Computed values

Crystal, System, Functional, Highest harmonic wavenumber [cm-1]
aqueous [Cd(C2H3O2)(OH)(H2O)3], "distorted trigonal bipyramidal, singlet, ligand bound by 1 carboxyl O; ligand, in any protonation state: acetate", B3LYP-D4/C-PCM with no outer waters, 3832
[TeOF3(OH)]²⁻ in aqueous solution, "square pyramidal, singlet", B3LYP-D4/C-PCM with no outer waters, 3750
aqueous [Sn(C2O4)(OH)]⁻, "distorted trigonal pyramidal, singlet, ligand bound by 2 carboxyl O; ligand, in any protonation state: oxalate", B3LYP-D4/C-PCM with no outer waters, 3787
[V(NH2OH)(H2O)5]³⁺(aq), "octahedral, triplet, ligand bound by 1 O on N, protonated at amine N; ligand, in any protonation state: hydroxylamine", B3LYP-D4/C-PCM with no outer waters, 3810